Calculated properties

## bare Cu(111), reaction AlHMe2 → AlMe2* + H* (AlHMe2 = hydridodimethylaluminium) at a full inhibitor layer of butanethiol (bound by BuSH → C4H9S* + ½ H2; 6.1 per nm²), less one molecule per cell,, 1.48 nm² cell, gas at 10 Pa
transition-state theory on optB88-vdW//r2SCAN+rVV10 results
remark: not checked against measurements; with estimated vibrations
E<sub>a</sub>(from adsorbed state, 250 °C) in the Arrhenius rate law: 0.31 eV
log10 of the rate constant from the adsorbed state in s⁻¹ at 250 °C: 10.2
log10 of the reverse rate constant in s⁻¹ at 250 °C: 10.1
log10 γ (γ = reaction probability per collision) at 250 °C: 0.0

## amorphous MoO3 with 4.1 OH per nm² (a model of molybdenum's native oxide), carrying the product of O-H* + Mo(NtBu)2(NMe2)2 → O-Mo(NtBu)2(NMe2)* + HNMe2, reaction Mo(NtBu)2(NMe2)* + H2 → MoH(NtBu)2* + HNMe2, cell footprint 1.46 nm², gas pressure set to 10 Pa
transition-state theory on r2SCAN+rVV10 results
remark: not checked against measurements; from a constrained structure, not a true saddle; one patch of a glass that a learned potential made; with estimated vibrations
E<sub>a</sub>(from adsorbed state, 250 °C) in the Arrhenius rate law: 1.00 eV
log10 of the attempt frequency for reaction from the adsorbed state in s⁻¹ at 250 °C: 12.0
log10 of the rate constant from the adsorbed state in s⁻¹ at 250 °C: 2.3
log10 γ (γ = reaction probability per collision) at 250 °C: -10.6